Computed values

TbPt2Sn [P63/mmc] by DFT-r2SCAN => EFG V$_{zz}$ (Sn) 18.2 ×10²¹ V/m², asymmetry parameter of the electric field gradient at Sn 0.00
AuBa$_2$RhZn$_6$ [#225] by DFT-r2SCAN => Fermi-level DOS including spin-orbit effects 0.39 per eV per atom
RhYZn [#62] by DFT-r2SCAN => unscreened intraband plasma energy 3.93 eV, minimum unscreened plasma energy over polarizations 3.03 eV, lowest bulk plasmon energy 12.97 eV, −ε$_1$/ε$_2$ at 633 nm 0.09, solar absorptivity of the opaque material 40 %, luminous transmittance of a 10 nm thick film 22 %
In$_2$Sc$_3$Y$_3$ [#47] by DFT-r2SCAN => Bader partial charge averaged over Y sites 0.95 e, Bader partial charge averaged over Sc sites 0.61 e, Bader partial charge averaged over In sites -2.34 e